{"formula": "BaGaN", "sg": "P4/nmm", "xc": "r2SCAN+rVV10", "E_f [eV/atom]": -0.63}
{"formula": "AgAl3As2Te2", "sg": "P-4m2", "xc": "HSE06+D3", "E_f [eV/atom]": -0.44}
{"formula": "Cu2MgTe2", "sg": "P-3m1", "case": "no spin", "xc": "r2SCAN+rVV10", "E_f [eV/atom]": -0.35}
{"formula": "Ag3AsS4", "sg": "Pmn21", "xc": "HSE", "E_f [eV/atom]": -0.17}
{"formula": "HfTi6Sn4", "sg": "R-3m", "xc": "r²SCAN", "E_f [eV/atom]": -0.40}
{"formula": "MgSeO3", "sg": "Pnma", "expt.": "MgSeO3 (amorphous): formation enthalpy = -892.22 kJ/mol (298 K)", "xc": "HSE", "E_f [eV/atom]": -1.62}
{"formula": "Ba3Dy2O6", "sg": "I4/mmm", "xc": "r²SCAN", "E_f [eV/atom]": -3.26}
{"formula": "La4AgO7", "sg": "C2/m", "xc": "r2SCAN+rVV10", "E_f [eV/atom]": -3.17}
{"formula": "Cs4IrO4", "sg": "C2/m", "xc": "r2SCAN+rVV10", "E_f [eV/atom]": -1.41}
{"formula": "YAsTe", "sg": "Pnma", "xc": "r2SCAN+rVV10", "E_f [eV/atom]": -1.39}
{"formula": "CsBeP", "sg": "P4/nmm", "xc": "r²SCAN", "E_f [eV/atom]": -0.44}
{"formula": "SrLaPt2P2", "sg": "P6_3/mmc", "xc": "r²SCAN", "E_f [eV/atom]": -1.41}
{"formula": "Ag3P2O7", "sg": "Imma", "xc": "r²SCAN", "E_f [eV/atom]": -1.50}
{"formula": "MnCr2S4", "sg": "C2/m", "xc": "r2SCAN+rVV10", "E_f [eV/atom]": -1.10}
{"formula": "NaBiS2", "sg": "R-3m", "xc": "r2SCAN+rVV10", "E_f [eV/atom]": -0.89}
{"formula": "NaBa7Nb4V4O24", "sg": "Cm", "xc": "HSE", "E_f [eV/atom]": -2.92}